According to r2SCAN meta-GGA, BaHfS₄ [C2/c] (remark: doubtful) has a hole eff. mass (directional harmonic avg.) of 1.215 m_e.

At the r²SCAN+D3(BJ) level, C₃H₁₂AlN [R3m] (remark: doubtful) shows a hole eff. mass (directional harmonic avg.) of 3.502 m_e.

According to rVV10, C6H5BrN2 [P-1] (at 2 GPa) (remark: doubtful) has a hole eff. mass (directional harmonic avg.) of 2.735 m_e.

According to r2SCAN meta-GGA, GaVO₄ [Cmmm] has a hole eff. mass (directional harmonic avg.) of 1.757 m_e, a modulus of rigidity (Hill average) of 103.7 GPa, a Young's modulus (Voigt–Reuss–Hill average) of 267.7 GPa, a Poisson's ratio (Voigt–Reuss–Hill average) of 0.291 and a longitudinal wave speed c_L in a polycrystal of 8.210 km/s.

According to WC, PbMg4S3Se2 [I4mm] has a hole eff. mass (directional harmonic avg.) of 0.904 m_e.

According to r²SCAN+rVV10, CdAg₂C₂O₆ [P-3] (remark: doubtful) has a hole eff. mass (directional harmonic avg.) of 1.932 m_e.

At the r²SCAN+rVV10 level, C₁₀H₁₈Br₂N₄S₂Sn [P-1] (+2.4% [010] uniaxial strain) (remark: doubtful: the cells may differ in a second way, such as a distortion that only some of them made, so their differences needn't come from the stated change) shows a hole eff. mass (directional harmonic avg.) of 3.903 m_e.

According to HSE06 hybrid DFT, HfGeN₂O [Cc] (remark: doubtful) has a hole eff. mass (directional harmonic avg.) of 2.778 m_e.